With hybrid DFT (HSE06), we obtain for kawazulite (Bi₂Te₂Se) a calculated band gap Eg of 0.72 eV. As measured, it has a band gap of 0.3 eV (n-type).
With DD-r2SCANH with spin-orbit coupling, we obtain for Ag2ZnIn2S5 (space group I-42d) a calculated band gap Eg of 2.02 eV.
Calculations on rhombohedral RuSc₁₆Bi₁₅S₄₈ (space group R3) with DFT (r2SCAN) yield a calculated band gap Eg of 0.28 eV.
Calculations on tetragonal MoTi₄Ge₃ (space group I4/mcm) with DFT (r2SCAN) yield a calculated band gap Eg of 0.00 eV.
Calculations on monoclinic ZnCu₂SiTe₂Se₂ (space group C2) with DD-r2SCANH with spin-orbit coupling yield a calculated band gap Eg of 1.25 eV.
Calculations on orthorhombic Ti₉Pb₇O₃₂ (space group Fmm2) (no spin) with hybrid DFT (HSE06) yield a calculated band gap Eg of 2.74 eV.
With HSE06+D3, we obtain for triclinic arsenic(III) sulfide (space group P-1) a calculated band gap Eg of 2.49 eV. Measurements on As2S3 (monoclinic, P21/c) find a band gap of 2.6 eV.
With G0W0 with spin-orbit coupling, we obtain for tetragonal CdAg₂GeTe₄ (space group I-4) a calculated band gap Eg of 0.59 eV.
Calculations on BeTe (space group F-43m) with DD-RSH-CAM with spin-orbit coupling yield a calculated band gap Eg of 2.63 eV. In the lab, it shows a band gap of 2.8 eV (indirect).
Calculations on NaPO2NH (space group R-3) with hybrid DFT (HSE06) yield a calculated band gap Eg of 6.90 eV.
With hybrid DFT (HSE06), we obtain for inverse spinel magnesium gallate (space group Imma) a calculated band gap Eg of 4.55 eV.
Calculations on Cu12(NO4)(PO4)3 (space group P3m1) with r2SCANh yield a calculated band gap Eg of 0.90 eV.
Calculations on CuGeAsTe (space group R3m) with hybrid DFT (HSE06) yield a calculated band gap Eg of 0.00 eV.
With DFT (r2SCAN), we obtain for rhombohedral Hf₃Pb₄TeO₁₃ (space group R3m) a calculated band gap Eg of 1.91 eV.
With DD-RSH-CAM with spin-orbit coupling, we obtain for BaY2O4 (space group Pnma) a calculated band gap Eg of 6.15 eV.
With DFT (r2SCAN), we obtain for tetragonal Hf₇Ba₁₆GeO₃₂ (space group P4/mmm) a calculated band gap Eg of 3.81 eV.